SrNb2S4 (Pbcm) by r²SCAN -> stiffness coefficient c44 24.6 GPa, stiffness coefficient c55 55.9 GPa, stiffness coefficient c66 40.7 GPa
C26H18Br2Cl2CuN4O6S2 (P-1) by r2SCAN+rVV10 -> dNN(C–Cl) 1.73 Å, dNN(C–Br) 1.90 Å, dNN(Cu–O) 1.92 Å
Ru2AuZn9 (P4/mmm) by r²SCAN -> interband ε2 at 0.5 eV 49, interband ε2 at 0.75 eV 41, interband ε2 at 1 eV 32, interband ε2 at 1.25 eV 38, interband ε2 at 1.5 eV 32, interband ε2 at 2 eV 18
Sr8AuBi5 (I-4) by r2SCAN+rVV10 shifted to the HSE06 gap -> n(E ⊥ c) at 589 nm 3.47, refractive index nc at 589 nm 3.10